Simulation summary

In1 Ni3 P5 in No. 31 by r2SCAN+rVV10 → volume 14.6 Å3/atom
WNi in P4/mmm by r2SCAN → magnetic moment 0.00 Bohr magnetons per atom
Zn3GaN3 in P21/c by r2SCAN → density 6.31 g/cm3, E_hull (compound itself excluded from the hull) 35 meV per atom, atomization energy per atom 3.26 eV atom⁻¹
As2 Ba1 O5 Zn1 in No. 154 by r2SCAN → ΔEf -1.91 eV atom⁻¹
diarsenic tritelluride in No. 14 by r2SCAN+rVV10 → shear elastic modulus 13 GPa, modulus of elasticity in tension 31 GPa
Al8 Fe5 in No. 123 by r2SCAN → volume 14.6 Å3/atom
Ca1 Fe1 O12 P3 Sn1 in No. 161 by r2SCAN+U → energy lowering from the most stable collinear to a spiral spin structure 0.0 meV per magnetic atom, relative reduction in the energy cost of a spin twist due to competing magnetic couplings 0.00 %, angle away from parallel or antiparallel alignment for the spiral's nearest rotating spins 0.00 degrees, spin-spiral twist rate q 0 ° per nm
In1 Mn6 Mo2 Ti2 W1 in No. 71, start: r²SCAN by G0W0@r2SCAN → G0W0 electron lifetime at 2 eV 4.7 fs, G0W0 electron inelastic mean free path at 2 eV 0.9 nm, τh at 2 eV (G₀W₀) 5.6 fs, inelastic scattering length of holes at 2 eV in the G0W0 approximation 1.0 nm, G0W0 electron inelastic mean free path at 5 eV 0.6 nm
Ni2O3 in Fdd2 by r2SCAN+U → calculated energy gap 0.00 eV
ordered Mg0.25Zn0.75S in No. 5 by r2SCAN → magnetic moment 0.00 Bohr magnetons per atom
Al1 Co2 Ge1 in No. 187, (10-12)-oriented surface by r2SCAN → specific surface energy 1.54 J/m2
Co4 Pd4 Zn1 in No. 139 by r2SCAN → density 10.19 g/cm3, E_hull (compound itself excluded from the hull) 112 meV per atom, atomization energy per atom 4.14 eV atom⁻¹, DOS at the Fermi level 0.66 per eV per atom